Calculated properties

- surface reaction MoOBr4_ads → MoBr4_ads + O_ads on single-crystal Mo(111): rev-vdW-DF2 (remark: this method missed its lab check; only an estimate, as no saddle converged; a reactant or product has no intact minimum) saddle-point energy with respect to the gaseous reactant -7.13 eV
- reaction Rh(acac)3* → Rh(CH3C(O)CHC(CH2)O)(acac)2* + H* on Rh(111) precovered with 7.6 H per nm², 1.57 nm² cell, acac: acetylacetonate: optB88-vdW//rev-vdW-DF2 (remark: the same calculation in rev-vdW-DF2 missed its lab check on clean surfaces' barriers; any barrier to entering the layer is left out) saddle-point energy with respect to the gaseous reactant -1.63 eV
- the reaction Ru(EtCp)(dmpd)* → Ru(EtCp)* + dmpd* on Ru(0001) precovered with 5.0 H per nm², 1.59 nm² cell, dmpd: 2,4-dimethylpentadienyl: optB88-vdW//rev-vdW-DF2 (remark: the same calculation in rev-vdW-DF2 missed its lab check on clean surfaces' barriers; the search may have missed a lower arrangement of the layer; any barrier to entering the layer is left out; DFT didn't follow the whole path) saddle-point energy with respect to the gaseous reactant -0.74 eV
- SiHI3_ads → SiHI2_ads + I_ads on silicon-terminated TiSi2(111) with the C54 structure: RPBE//rev-vdW-DF2 saddle-point energy with respect to the gaseous reactant 0.73 eV
- reaction Ru(tmm)(CO)3* → Ru(CH2C(CH)CH2)(CO)3* + H* on Al-terminated RuAl(100) precovered with 1.9 tmm per nm², 1.61 nm² cell, tmm: trimethylenemethane: RPBE//rev-vdW-DF2 (remark: any barrier to entering the layer is left out) saddle-point energy with respect to the gaseous reactant 1.46 eV
- the reaction N2H4* → 2 NH2* on Ir(111) precovered with 1.9 (MeCp) per nm², 1.61 nm² cell: rev-vdW-DF2 (remark: this method missed its lab check on clean surfaces' barriers; any barrier to entering the layer is left out) saddle-point energy with respect to the gaseous reactant -0.94 eV
- decomposition of chemisorbed or physisorbed AlFI2 to surface-bound AlI2 and F on Al/Ni-terminated NiAl(110): rev-vdW-DF2 (remark: this method missed its lab check) saddle-point energy with respect to the gaseous reactant -1.34 eV
- the reaction SiH3Cl* → SiH2Cl* + H* on Si-terminated CoSi2(111) precovered with 5.4 SiCl per nm², 1.12 nm² cell: r²SCAN+rVV10//rev-vdW-DF2 (remark: the same calculation in rev-vdW-DF2 missed its lab check on clean surfaces' barriers; any barrier to entering the layer is left out; DFT didn't follow the whole path) saddle-point energy with respect to the gaseous reactant 0.19 eV